SiO2/4H-SiC (polar faces), C atom (bonded to 3 Si at 1.77 to 1.79 Å; 2.4 Å from the defect's centre; 1.0 Å into the 4H-SiC from the interface at the Si face (0001) of 4H-SiC) at a Si vacancy with added 2 H (charge -2; 3.4 Å into the 4H-SiC from the interface at the Si face (0001) of 4H-SiC) in a stack
functional: hybrid DFT (HSE06)
remark: one small model of the interface
q_C (IAO, ground state): -1.23 e